{"compound": "ordered In₀.₇₅Ga₀.₂₅P", "space_group": "Pmm2", "system": "(001) plane strained biaxially by +1.5%", "method": "DFT-PBEsol", "maximum first-shell bond length around indium [Å]": 2.570, "εzz (z normal to the (001) plane) [%]": -1.610}
{"compound": "In₂CuAuO₄", "space_group": "C2/m", "system": "-1.6% uniaxial strain parallel to [100]", "method": "DFT-PBEsol", "maximum first-shell bond length around indium [Å]": 2.190, "average strain perpendicular to the loading direction [%]": 0.717}